AuGeLa2 (No. 225); HSE06 hybrid DFT; energy of formation -0.79 eV per atom
Zn2Sn2P3As (C2); HSE06 hybrid DFT (remark: doubtful: it includes the strain energy of another functional's geometry); energy of formation -0.25 eV per atom
As4Ga5In2Sb3 (No. 160); DFT (PBEsol); energy of formation -0.16 eV per atom
CdHg2MgS4 (No. 8); DFT (PBEsol); energy of formation -0.61 eV per atom
AgCl6NaPbSn (No. 146); DFT-LDA (remark: doubtful: it includes the strain energy of another functional's geometry); energy of formation -1.20 eV per atom
AgPd5 (No. 123); RPA@r2SCAN; energy of formation -0.04 eV per atom
N2S2SeY4 (No. 12); DFT (PBEsol); energy of formation -1.97 eV per atom
ScMg2 (Cmcm); r2SCAN+D3(BJ); energy of formation -0.01 eV per atom
AlKS2 (No. 166); WC; energy of formation -1.34 eV per atom
In2SSn2Te4 (No. 164); r2SCAN+rVV10; energy of formation -0.37 eV per atom
MnNi9Pt2 (No. 164); SOGGA11; energy of formation -0.12 eV per atom
BiLa2Sb2 (No. 71); r2SCAN meta-GGA; energy of formation -1.09 eV per atom
Ta2CdC (P63/mmc); PET-MAD-S 1.6 (machine-learned potential); energy of formation -0.39 eV per atom
GaTa3 (No. 123); DFT (PBEsol); energy of formation -0.17 eV per atom
SrTeSO6 (R3); DFT (PBEsol) (remark: doubtful: it includes the strain energy of another functional's geometry); energy of formation -1.33 eV per atom
Hf4RhZn (No. 123); HSE06 hybrid DFT; energy of formation -0.46 eV per atom
Mo3Ta2Ti (No. 35); SOGGA; energy of formation -0.03 eV per atom
Cs2BaMg2S4 (C2/m); r2SCAN+D3(BJ)-ATM; energy of formation -1.81 eV per atom
Cs2O6OsSr (No. 225); DFT (PBEsol); energy of formation -1.77 eV per atom
Ge2Mg3Sr (No. 224); DFT-LDA (remark: doubtful: it includes the strain energy of another functional's geometry); energy of formation -0.22 eV per atom
MoV (No. 221); DFT-LDA; energy of formation -0.13 eV per atom
Hg2InRbSe4 (No. 23); r2SCAN meta-GGA; energy of formation -0.70 eV per atom
Cu3Au-type Ir3Ti; RPA@PBEsol (remark: doubtful: it includes the strain energy of another functional's geometry); energy of formation -0.72 eV per atom
Mo7Ta (No. 123); MACE-MPA-0 (machine-learned potential); energy of formation -0.06 eV per atom
ScIn2AlN4 (P2/m); DFT (PBEsol); energy of formation -0.68 eV per atom
GeO2 (No. 14); r2SCAN meta-GGA; energy of formation -1.74 eV per atom [lab value: GeO2 (amorphous): formation enthalpy -128.4 kcal/mol (298 K)]
Hf4MoPd (No. 123); r2SCAN meta-GGA; energy of formation -0.21 eV per atom
AlCa2Ga3La2Si4 (No. 8); r2SCAN+SOC (remark: doubtful: it includes the strain energy of another functional's geometry); energy of formation -0.63 eV per atom
NaInS (Cmcm); DFT (PBEsol); energy of formation -0.75 eV per atom
Pd4Ga (Cmmm); TM; energy of formation -0.27 eV per atom
CsAgO2 (C2/c); r2SCAN+D4; energy of formation -0.77 eV per atom
double perovskite Ba2LuO6Sb; HSE06 hybrid DFT (remark: doubtful: it includes the strain energy of another functional's geometry); energy of formation -2.76 eV per atom